Task: estimate the B3PW91 result for Li$_{2}$PbSe$_{3}$Sn (space group Cm) (remark: doubtful: it includes the strain energy of another functional's geometry).
Answer: mixing energy relative to Li$_{2}$Sn$_{2}$Se$_{3}$ and Li$_{2}$Pb$_{2}$Se$_{3}$ in the C2/m structure -0.137 meV per atom